Calculated properties

Calculations on tetragonal Li2CN2 [I4/mmm] (+1% uniaxial strain along [001]) with PET-OMAD-S (machine-learned potential) yield an E_strain of 0.352 meV atom⁻¹ and a σ (uniaxial, tension positive) of 0.989 GPa.
With PBEsol, we obtain for rock salt BaS (+1.5% biaxial strain in the (111) plane, other dimensions held) an E_strain of 3.931 meV atom⁻¹ and a mean in-plane stress σ∥ (positive = tensile) of 1.483 GPa.